Task: estimate the r2SCAN shifted to the HSE06 gap result for NaY(PO4)F (C2/m).
Answer: onset of direct absorption at 1 per μm 8.09 eV, calculated onset above band gap 0.58 eV, onset of direct absorption at 10 per μm 8.22 eV, direct absorption at 589 nm 0.00 per μm and efficiency of an ideal solar cell 0.5 μm thick by direct absorption 0.0 %

Task: estimate the r2SCAN+U result for cubic Cu3 O12 Sr1 Ti4 (Im-3).
Answer: energy above hull 10 meV/atom and density 5.34 g/cm³